Calculated properties

EAM (force field) gives Co16 Cu1 Ni3 Ti4 (P-43m) a mean atomic volume of 12.5 Å^3/atom.
HSE06 gives the (001) surface of Y4Ga2N (I4/mmm) (7.4 Å film) a calculated electronic band gap of 0.00 eV.
r2SCAN gives Al1 Co3 Nb2(10-10) surface (P6₃/mmc) (12.6 Å thin film) an electron work function of 4.27 eV.
r2SCAN gives the (10-10) surface of NaIrS2 (P-3m1) (9.4 Å film) a CBM depth below vacuum of 4.48 eV.